First-principles data

| Compound | Symmetry | Functional | Calculated bandgap [eV] |
|---|---|---|---|
| TiSn3S2Se6 | P3m1, No. 156 | PBE0 | 1.52 |